DFT results

DFT-r2SCAN run on Y₂PtGa₃ in Fmmm, no. 69 finished: nearest neighbours (Ga–Ga) = 2.51 Å, nearest neighbours (Pt–Ga) = 2.53 Å, nearest neighbours (Y–Pt) = 3.07 Å
r2SCAN+rVV10 run on CsScAmSe₅ in Cmcm, no. 63 finished: electrons per atom (filled shells, Se 4p) = 4.5, band centre from the Fermi level (filled shells, Se 4p) = -2.22 eV
DFT-r2SCAN run on Hf₂Nb₂Al₃ in P6/mmm, no. 191 finished: interband ε2 (3 eV) = 12, interband ε2 (5 eV) = 8.8
DFT-r2SCAN run on La2NiZn in P21/m finished: quadrupole coupling size (Zn) = 20.2 MHz, highest NQR line (Zn) = 5.74 MHz
DFT-HSE06 run on LiPbPuCl₆ in P3̄1c, no. 163 finished: theoretical least direct gap = 3.56 eV
r2SCAN+U run on SrNiF₅ in P2₁/c, no. 14 finished: volume = 12.7 Å³ per atom
DFT-r2SCAN run on Ni₃PdN in Cmmm, no. 65 finished: magnetisation = 0.21 T, spin polarisation at Fermi level = -35 %
r2SCAN+rVV10 run on CaPb₃I₈ in R3̄m, no. 166 finished: volume = 41.9 Å³ per atom